With DFT-PBEsol, we obtain for monoclinic silver gold antimonide (Ag2AuSb4) (C2/m, #12) an average DOS within approximately ±0.2 eV of the Fermi level of 0.488 states/eV per atom, an arithmetic mean of the Voigt and Reuss shear moduli of 7.17 GPa, a Hill-averaged Young's modulus of 20.90 GPa, a ν_VRH of 0.457, a polycrystalline longitudinal sound velocity of 3.204 km s⁻¹ and an aggregate shear-wave velocity V_S of 0.901 km s⁻¹.